Computed values

LuY<sub>2</sub>Mg<sub>3</sub>N<sub>3</sub>O<sub>3</sub> (C2/m) | HSE06 | calculated bandgap: 2.16 eV
AuCs<sub>5</sub>O<sub>2</sub>Te (P4/mmm) | HSE06 | calculated bandgap: 2.19 eV
ordered MgSi<sub>0.25</sub>Ge<sub>0.75</sub>P<sub>0.5</sub>As<sub>1.5</sub> (P1), +1.5% [001] uniaxial strain, lateral dimensions fixed | HSE06 | calculated bandgap: 1.86 eV
Ba<sub>2</sub>Si<sub>3</sub>O<sub>8</sub> (P2<sub>1</sub>), +1.5% equibiaxial strain in (001) | LDA | calculated bandgap: 4.39 eV
GaCsBr<sub>6</sub> (P1) | evGW0@r2SCAN | calculated bandgap: 5.36 eV
ordered In<sub>0.75</sub>Ga<sub>0.25</sub>Te<sub>0.5</sub>S<sub>0.5</sub> (F222) | rSCAN | calculated bandgap: 0.19 eV
Pb<sub>8</sub>AgCuAu<sub>2</sub>Ni<sub>4</sub> (C2/m), under 3 GPa pressure | HSE06 | calculated bandgap: 0.00 eV
ordered Pd<sub>5</sub>Al<sub>0.5</sub>Ga<sub>0.5</sub>As (I4/mmm) | SCAN | calculated bandgap: 0.00 eV
C<sub>16</sub>H<sub>4</sub>Cl<sub>4</sub>N<sub>4</sub> (P-1), under 4 GPa pressure | HSE06+D3 | calculated bandgap: 2.25 eV
Pb5Se6 (C2/m) | PBEsol | calculated bandgap: 0.00 eV
TaPt2Ni (Pmmn) | HSE06 | calculated bandgap: 0.00 eV
orthorhombic perovskite MoSrO<sub>3</sub> (Imma) | PBEsol+DMFT | calculated bandgap: 0.00 eV
AgPd<sub>2</sub>Ba<sub>2</sub> (C2/c), using the Sr<sub>2</sub>Pd<sub>2</sub>Ag cell parameters | HSE12 | calculated bandgap: 0.00 eV
TaInO<sub>4</sub> (Pnc2) | HSE06 | calculated bandgap: 5.08 eV
NpAl3 (Pm-3m) | HSE06 | calculated bandgap: 0.00 eV
Zn<sub>2</sub>CaCs<sub>2</sub>S<sub>4</sub> (C2/m) | LDA | calculated bandgap: 2.64 eV
half-Heusler YNiBi (F-43m), +1% biaxial strain in the (001) plane | r²SCAN | calculated bandgap: 0.23 eV
Bi<sub>3</sub>CrSe<sub>6</sub>S<sub>2</sub> (C2/m) | HSE06 | calculated bandgap: 0.00 eV
WO<sub>3</sub> (P-42<sub>1</sub>m), -0.8% axial strain in the [001] direction | M06-SX | calculated bandgap: 3.07 eV; vs experiment: unstrained WO3 (P21/c): band gap = 2.6 eV (bulk)
Li<sub>3</sub>Ge (Fm-3m) | LDA (VWN) | calculated bandgap: 0.00 eV
Ta<sub>2</sub>FeBa<sub>3</sub>O<sub>9</sub> (P-3m1), +1.5% equibiaxial strain in (0001) | PBEsol | calculated bandgap: 0.00 eV
Mg4IrAuIn2 (P-6m2) | mBEEF | calculated bandgap: 0.00 eV
CeFe3B2 (P6/mmm) | SOGGA | calculated bandgap: 0.00 eV
ScOI (Pmmn) | vdW-DF-C09 | calculated bandgap: 1.76 eV